{"compound": "ScRuAs", "space_group": "P-62m", "method": "DFT (r2SCAN)", "V/N [Å³ per atom]": 16}
{"compound": "EuNa4Si2Se6", "space_group": "C2", "method": "r2SCAN+rVV10", "Si–Se nearest-neighbor distance [Å]": 2.28, "Na–Se nearest-neighbor distance [Å]": 2.95, "Eu–Se nearest-neighbor distance [Å]": 3.06}
{"compound": "Zr2MnPd9", "space_group": "P4/mmm", "method": "DFT (r2SCAN)", "G-modulus [GPa]": 77.1, "Young's modulus (Y) [GPa]": 202, "Poisson's ratio": 0.31, "density ρ [g/cm3]": 10.6, "bulk modulus [GPa]": 174, "universal anisotropy index A^U": 0.46}
{"compound": "Fe4VTi", "space_group": "F-43m", "method": "DFT (r2SCAN)", "DOS at the Fermi level [per eV per atom]": 1.18}
{"compound": "AgS2IO8", "space_group": "C2/m", "method": "r2SCAN+rVV10", "S–O nearest-neighbor distance [Å]": 1.44, "I–O nearest-neighbor distance [Å]": 2.16, "Ag–O nearest-neighbor distance [Å]": 2.34}
{"compound": "Al3Cu2NiZrY2", "space_group": "Amm2", "method": "DFT (r2SCAN)", "G-modulus [GPa]": 45.9, "Young's modulus (Y) [GPa]": 120, "Poisson's ratio": 0.30, "density ρ [g/cm3]": 5.52, "bulk modulus [GPa]": 101, "universal anisotropy index A^U": 1.7}
{"compound": "Ir2RhNi", "space_group": "Pmm2", "system": "Mössbauer signal from 193Ir nuclei", "method": "DFT (r2SCAN)", "mean isomer shift δ with respect to metallic iridium [mm/s]": 0.54}
{"compound": "Ca2MnTaO6", "space_group": "P21/m", "method": "hybrid DFT (HSE06)", "computed bandgap energy [eV]": 2.5}